Calculations on the transition state of the gas-phase oxygen transfer RhCl(PF3) + N2O → RhOCl(PF3) + N2 (reaction path with spin multiplicity 3) with ωB97X-D3(BJ) yield an imaginary-mode wavenumber (magnitude) of 586 cm⁻¹, a length of the shorter additional bond between the reactants (Rh-N) of 2.32 Å, a Mayer bond order of the shorter additional Rh-N bond between the two reactants of 0.25, a rhodium–nitrogen interatomic distance (longer additional reactant–reactant bond) of 3.30 Å, a Mayer BO (Rh-N, longer additional reactant–reactant bond) of 0.12 and a Hirshfeld charge of the first reactant fragment of 0.04 e.
With ωB97X-D3(BJ), we obtain for the transition state for the gas-phase addition reaction MoOF4 + N2H4 → Mo(NH2NH)(OH)F4 (reaction path with spin multiplicity 1) an imaginary-mode wavenumber (magnitude) of 1602 cm⁻¹ and a Hirshfeld charge of the first reactant fragment of -0.37 e.
With ωB97X-D3(BJ), we obtain for the saddle point of the gas-phase H2O + SiCl(OSiH3)3 → HCl + Si(OH)(OSiH3)3 reaction (singlet path; second reactant: a molecular model of a chloride; surface modeled: silica) an imaginary-mode wavenumber (magnitude) of 136 cm⁻¹ and a Hirshfeld charge of the first reactant fragment of 0.31 e.
Calculations on the transition state of the gas-phase oxidative addition Co(CO)3 + H2O → CoH(OH)(CO)3 (doublet path) with ωB97X-D3(BJ) yield an imaginary-mode wavenumber (magnitude) of 1049 cm⁻¹, a Hirshfeld charge of the first reactant fragment of 0.14 e and a net spin population on the first reactant fragment of 1.07.
Calculations on the gas-phase protonolysis TS for Ga(CH3)3 + CH3OH → Ga(CH3O)(CH3)2 + CH4 (reaction path with spin multiplicity 1) with ωB97X-D3(BJ) yield an imaginary-mode wavenumber (magnitude) of 1359 cm⁻¹, a r_Ga–H (extra reactant–reactant bond) of 1.86 Å, a Mayer bond index of the additional Ga–H bond joining the two reactants of 0.12 and a Hirshfeld charge of the first reactant fragment of 0.05 e.
With ωB97X-D3(BJ), we obtain for the first-order saddle point on the gas-phase ligand-exchange pathway from In(CH3)3 + SiH(CH3)3 to InH(CH3)2 + Si(CH3)4 (reaction path with spin multiplicity 1) an imaginary-mode wavenumber (magnitude) of 283 cm⁻¹, a r_In–Si (extra reactant–reactant bond) of 2.81 Å, a Mayer bond index of the additional In–Si bond joining the two reactants of 0.23 and a Hirshfeld charge of the first reactant fragment of 0.02 e.
With ωB97X-D3(BJ), we obtain for the transition state of the gas-phase protolysis Cu(Me-amd) + N2H4 → Cu(NH2NH) + HMe-amd (singlet path; HMe-amd: N,N'-dimethylacetamidine, Me-amd: N,N'-dimethylacetamidinate) an imaginary-mode wavenumber (magnitude) of 1206 cm⁻¹ and a Hirshfeld charge of the first reactant fragment of 0.14 e.
With ωB97X-D3(BJ), we obtain for the transition state of the gas-phase ligand exchange SiF4 + Zn(C2H5)2 → SiF3CH2CH3 + Zn(C2H5)F (singlet path) an imaginary-mode wavenumber (magnitude) of 69 cm⁻¹, a r_F–Zn (extra reactant–reactant bond) of 2.30 Å, a Mayer bond index of the additional F–Zn bond joining the two reactants of 0.14 and a Hirshfeld charge of the first reactant fragment of -0.30 e.